Computed values

According to HSE06, on the structure from r²SCAN+U, of the electrons alone, at long wavelengths, ZnCo3Fe8O16 [P1] has an index of refraction (n) of 2.299 and a n_max − n_min of 0.026.
According to HSE06, on the structure from r²SCAN+U, of the electrons alone, at long wavelengths, Gd3CuO6 [P-1] has an index of refraction (n) of 2.177 and a n_max − n_min of 0.381.
According to PBE0, of the electrons alone, at long wavelengths, geikielite (MgTiO3) has an index of refraction (n) of 2.021 and a n_max − n_min of 0.234. As measured, it has a refractive index of 2.19 (geikielite (hexagonal), mean index).
At the HSE06, on the structure from r²SCAN, of the electrons alone, at long wavelengths level, Mn3WO6 [R-3] shows an index of refraction (n) of 2.220 and a n_max − n_min of 0.021.
According to PBE0, of the electrons alone, at long wavelengths, Ca3Al2O6 [R3] has an index of refraction (n) of 1.686 and a n_max − n_min of 0.007. As measured, Ca3Al2O6 (Pa-3) has a refractive index of 1.71 (at 589 nm, 298 K).
According to r²SCAN, of the electrons alone, at long wavelengths, CdSiN2 [I-42d] has an index of refraction (n) of 2.313 and a n_max − n_min of 0.063.
At the HSE06, of the electrons alone, at long wavelengths level, calcite-type FeBO3 shows an index of refraction (n) of 2.102 and a n_max − n_min of 0.065. In experiments on FeBO3 (R-3c), the refractive index is 2.1 (calcite type, single crystal, at 525 nm).
According to HSE06, on the structure from r²SCAN+U, of the electrons alone, at long wavelengths, HfVO4 [P2/c] has an index of refraction (n) of 2.315 and a n_max − n_min of 0.149.